Simulation summary

1. SnPt3S8 (P2/m): rVV10 ΔE$_{f}$ -0.49 eV atom⁻¹